compound & symmetry & functional & result \\
\hline
NiCoB2 & Amm2 & r²SCAN & Im ε_inter at ħω = 0.5 eV 69; Im ε_inter at ħω = 0.75 eV 37; Im ε_inter at ħω = 1 eV 22; Im ε_inter at ħω = 1.25 eV 20; Im ε_inter at ħω = 1.5 eV 23; Im ε_inter at ħω = 2 eV 24 \\
In6CuLa & P4/mmm & r²SCAN & Im ε_inter at ħω = 3 eV 16; Im ε_inter at ħω = 5 eV 4.3 \\
CsCl-type ZnPd & - & r²SCAN & Im ε_inter at ħω = 0.5 eV 29; Im ε_inter at ħω = 0.75 eV 26; Im ε_inter at ħω = 1 eV 16; Im ε_inter at ħω = 1.25 eV 9.5; Im ε_inter at ħω = 1.5 eV 6.7; Im ε_inter at ħω = 2 eV 7.2 \\
La6PtAu5 & Immm & r²SCAN & Im ε_inter at ħω = 3 eV 5.8; Im ε_inter at ħω = 5 eV 11 \\
Pt4Sr2Ge3Sb & P-4m2 & r²SCAN & Im ε_inter at ħω = 3 eV 6.6; Im ε_inter at ħω = 5 eV 7.0 \\
YPt2Zn & Pnma & r²SCAN & Im ε_inter at ħω = 3 eV 15; Im ε_inter at ħω = 5 eV 6.4 \\
AuCuPd4 & P4/mmm & r²SCAN & Im ε_inter at ħω = 3 eV 10; Im ε_inter at ħω = 5 eV 5.4 \\
AuZr2C & Cmcm & r²SCAN & Im ε_inter at ħω = 0.5 eV 57; Im ε_inter at ħω = 0.75 eV 41; Im ε_inter at ħω = 1 eV 27; Im ε_inter at ħω = 1.25 eV 18; Im ε_inter at ħω = 1.5 eV 17; Im ε_inter at ħω = 2 eV 16 \\